Calculated properties

a mean-field microkinetic model on optB88-vdW//rev-vdW-DF2 (worse than guessing on published processes) predicts that thermal Mo(C6H6)2/SiH2I2 ALD of MoSi2 on tetragonal MoSi2(110) with Mo/Si termination (doses: 10 Pa for 2 s then 100 Pa for 10 s, with 5 s purges) (remark: this model missed its lab check; the model has no sink for the precursor's carbon, so any that stays limits growth; no growth of MoSi2, with solid C favoured; that may be false, as this functional puts deposition too far uphill) has a net Mo growth per cycle (400 °C) of 0.00 atoms/nm² and a net Si growth per cycle (400 °C) of 0.00 atoms/nm². a mean-field microkinetic model on r²SCAN+rVV10//rev-vdW-DF2 (worse than guessing on published processes) predicts that thermal-mode ALD of Mo5Si3, step 1 MoCl5, step 2 SiCl4, step 3 H2, on the Si-terminated Mo5Si3(110) growth surface (doses: 10 Pa for 2 s then 100 Pa for 10 s then 100 Pa for 10 s, with 5 s purges) (remark: this model missed its lab check; saturation is unsure, as dense layers rebuild the surface; no growth of Mo5Si3, with solid MoCl2 favoured; that may be false, as this functional puts deposition too far uphill) has a net Mo growth per cycle (100 °C) of 0.00 atoms/nm², a net Si growth per cycle (100 °C) of -0.010 atoms/nm², a net Mo growth per cycle (200 °C) of 0.00 atoms/nm² and a net Si growth per cycle (200 °C) of 0.00 atoms/nm².